At the r2SCAN+rVV10 level, a W atom (in C5O5W; bonded to 5 C, and to O of the surface) of the adsorbed product of the step W(CO)6 → W(CO)5* + CO on hydroxylated m-HfO₂(-111) slab with 2.3 singly coordinated and 2.3 bridge-bonded OH groups per nm² of surface (coverage 0.76 per nm²) (remark: the product may have lower forms) shows a shortest W–C bond length of 1.97 Å, a distance from W to its farthest bonded C neighbor of 2.07 Å, a tungsten–oxygen bond distance to the surface of 2.32 Å and a Δz above the uppermost heavy atom of the adsorbate-free surface of 1.5 Å.